Computed values

| formula | space group | case | theory | cell volume per atom [Å3/atom] |
|---|---|---|---|---|
| Sn2Pb2SeTe3 | R3m | - | rVV10 | 33.4 |
| Cd<sub>8</sub>S<sub>3</sub>SeTe<sub>4</sub> | P3m1 | - | Stillinger-Weber (force field) | 29.5 |
| ScGa<sub>4</sub>AlSb<sub>6</sub> | P3m1 | - | r2SCAN | 30.1 |
| Ta<sub>6</sub>AgAu<sub>3</sub> | Amm2 | - | PBEsol | 17.2 |
| LaAu<sub>2</sub>ZnCd | F222 | - | PBEsol | 21.5 |
| Mg4SSe3 | Pm-3m | -1% uniaxial strain along [001] | PBEsol | 19.4 |
| ordered MgSe<sub>0.5</sub>Te<sub>0.5</sub> | P3m1 | at 1.5 GPa | PET-OMAD-S (machine-learned potential) | 28.5 |
| KRbS | P42/mmc | - | PBEsol | 35.2 |